DFT results

Task: estimate the SevenNet-0 (machine-learned potential) result for PtNi7 (P-6m2) (+1.5% uniaxial strain along [11-20]).
Answer: strain energy per atom 1.447 meV atom⁻¹ and uniaxial tensile stress (negative in compression) 2.607 GPa

Q: What does GFN1-xTB (tight binding) give for InGaN2 (#160) ([11-20]–[1-100] shear strain: +2.4%)?
A: The strain energy per atom is 1.095 meV atom⁻¹ and the shear stress σs is 0.992 GPa.

Q: What does PET-OMat-S (machine-learned potential) give for tantalum pentoxide (Ta2O5) (#12) ([001]–[010] shear strain: +3%)?
A: The strain energy per atom is 1.180 meV atom⁻¹ and the shear stress σs is 0.711 GPa.

Q: What does DFT-PBEsol give for bismuth oxide (Bi2O3) (#159) (under biaxial strain of -1.2% in the (0001) plane)?
A: The strain energy per atom is 2.194 meV atom⁻¹ and the average of the two in-plane principal stresses (tension taken as positive) is -1.807 GPa.